DFT results

r2SCAN gives Ca2NiGa in R3m, rhombohedral a calculated band gap of 0.00 eV.